fluorinated m-ZrO2(-111) with 18.0 F/nm², ligand transfer F* + AlCl(CH3)2 → Cl* + AlF(CH3)2, which hands Cl to a top Zr atom (originally bonded to 5 F and 3 O), 1.33 nm² surface cell
functional: r2SCAN+rVV10
remark: the starting site has a lower form; the surface is metastable, as it has a lower form
q_Bader(Zr, reacting atom) at the TS: 2.77 e
q_Bader(F, reacting atom) at the TS: -0.85 e
q_Bader(Al, reacting atom) at the TS: 2.40 e
q_Bader(Cl, reacting atom) at the TS: -0.66 e